Calculated properties

- L21 GaNi₂Hf, on the lattice of TiNi2Ga: PBEsol density of electronic states g(E) within roughly 0.2 eV on either side of the Fermi level 0.664 states/eV per atom, mean Fermi speed 3.548 10⁵ m/s, largest on-site spin moment 0.000 μ_B, isotropically averaged Drude plasma energy 4.499 eV, product of resistivity and electron mean free path, averaged over directions 9.394 10⁻¹⁶ Ω m²
- cubic GaLaInCa (space group F4̄3m): HSE06 density of electronic states g(E) within roughly 0.2 eV on either side of the Fermi level 0.631 states/eV per atom, mean Fermi speed 5.897 10⁵ m/s
- orthorhombic GaInLi₂Ag₄ (space group Cmmm), on the lattice of Ag4Zn2InGa: r2SCAN density of electronic states g(E) within roughly 0.2 eV on either side of the Fermi level 0.306 states/eV per atom
- cubic SnCa₃ (space group Pm3̄m): HISS density of electronic states g(E) within roughly 0.2 eV on either side of the Fermi level 0.049 states/eV per atom
- WHfS3Se (space group P3m1): HSE06 density of electronic states g(E) within roughly 0.2 eV on either side of the Fermi level 0.198 states/eV per atom
- MnPb (space group P213): r2SCAN density of electronic states g(E) within roughly 0.2 eV on either side of the Fermi level 0.500 states/eV per atom, degree of spin polarisation around EF -37.94 %, largest on-site spin moment 4.218 μ_B
- Ta6NiPt3 (space group Amm2), +1.5% biaxial strain in the (100) plane: optB88-vdW density of electronic states g(E) within roughly 0.2 eV on either side of the Fermi level 0.790 states/eV per atom, strain energy 8.363 meV atom⁻¹, direction-averaged in-plane stress σip (positive for tension) 5.103 GPa
- CuZr2As3 (space group P-4m2): HSE06 density of electronic states g(E) within roughly 0.2 eV on either side of the Fermi level 0.243 states/eV per atom, Hill shear modulus 49.99 GPa, polycrystalline Young's modulus (Hill) 131.7 GPa, second-order elastic constant C11 200.9 GPa, second-order elastic constant C12 91.62 GPa, second-order elastic constant C13 75.80 GPa
- cubic ZnPt₆Mg (space group Fm3̄m): rSCAN (remark: doubtful) density of electronic states g(E) within roughly 0.2 eV on either side of the Fermi level 0.891 states/eV per atom
- HfAgGa (space group P-6m2), on the lattice of HfPdGa: mBEEF density of electronic states g(E) within roughly 0.2 eV on either side of the Fermi level 0.514 states/eV per atom, mean Fermi speed 4.852 10⁵ m/s
- cubic ReMoV₂ (space group F4̄3m): WC density of electronic states g(E) within roughly 0.2 eV on either side of the Fermi level 0.491 states/eV per atom, mean Fermi speed 5.679 10⁵ m/s
- Sc3NiIn2 (space group P4/mmm): PBEsol+SOC density of electronic states g(E) within roughly 0.2 eV on either side of the Fermi level 0.656 states/eV per atom, largest on-site spin moment 0.244 μ_B, largest absolute orbital contribution to an atom's magnetic moment 0.003 μ_B
- tetragonal SnCuAs₂ (space group I4̄2d): HSE06 density of electronic states g(E) within roughly 0.2 eV on either side of the Fermi level 0.460 states/eV per atom
- Ba4SbAs (space group P4/mmm): PBEsol density of electronic states g(E) within roughly 0.2 eV on either side of the Fermi level 0.788 states/eV per atom, Hill shear modulus 9.72 GPa, polycrystalline Young's modulus (Hill) 26.08 GPa, second-order elastic constant C11 41.23 GPa, second-order elastic constant C12 25.66 GPa, second-order elastic constant C13 15.85 GPa
- rhombohedral GeSi₆C (space group R3m): r2SCAN density of electronic states g(E) within roughly 0.2 eV on either side of the Fermi level 0.038 states/eV per atom
- tetragonal PtV (space group P4/mmm), +4.5% biaxial strain in the (100) plane: OFR2 density of electronic states g(E) within roughly 0.2 eV on either side of the Fermi level 0.792 states/eV per atom, mean Fermi speed 4.173 10⁵ m/s, strain energy 95.75 meV atom⁻¹, direction-averaged in-plane stress σip (positive for tension) 22.71 GPa
- tetragonal Sn₃Cd (space group I4/mmm): WC (remark: doubtful) density of electronic states g(E) within roughly 0.2 eV on either side of the Fermi level 0.536 states/eV per atom, mean Fermi speed 10.27 10⁵ m/s
- LiIn3 (space group I4/mmm): AM05 density of electronic states g(E) within roughly 0.2 eV on either side of the Fermi level 0.362 states/eV per atom, mean Fermi speed 11.55 10⁵ m/s
- monoclinic BaSi₂ (space group C2/m): vdW-DF-C09 density of electronic states g(E) within roughly 0.2 eV on either side of the Fermi level 0.354 states/eV per atom, ΔE (vs. P3̄m1 phase) 58.41 meV atom⁻¹
- orthorhombic ZnAu₂CaSr (space group Imm2), +2% uniaxial strain along [001], other dimensions held: HSE06 density of electronic states g(E) within roughly 0.2 eV on either side of the Fermi level 0.369 states/eV per atom, strain energy 2.323 meV atom⁻¹, σ_uniaxial (tensile > 0) 1.472 GPa
- CrB-type ZrSi, +2.4% uniaxial strain along [010]: r²SCAN+SOC density of electronic states g(E) within roughly 0.2 eV on either side of the Fermi level 0.274 states/eV per atom, mean Fermi speed 5.277 10⁵ m/s, strain energy 9.251 meV atom⁻¹, σ_uniaxial (tensile > 0) 6.853 GPa
- tetragonal Ga₂NiRhCa (space group I4̄m2): PBEsol density of electronic states g(E) within roughly 0.2 eV on either side of the Fermi level 0.428 states/eV per atom, Hill shear modulus 38.45 GPa, polycrystalline Young's modulus (Hill) 101.9 GPa, second-order elastic constant C11 128.1 GPa, second-order elastic constant C12 78.65 GPa, second-order elastic constant C13 79.33 GPa
- Ti2TaZn (space group P4/mmm): LDA density of electronic states g(E) within roughly 0.2 eV on either side of the Fermi level 1.310 states/eV per atom, mean Fermi speed 2.920 10⁵ m/s
- cubic PdCoSi (space group F4̄3m): PBEsol density of electronic states g(E) within roughly 0.2 eV on either side of the Fermi level 0.613 states/eV per atom, mean Fermi speed 4.486 10⁵ m/s, Hill shear modulus 66.01 GPa, polycrystalline Young's modulus (Hill) 178.0 GPa, second-order elastic constant C11 331.2 GPa, second-order elastic constant C12 127.9 GPa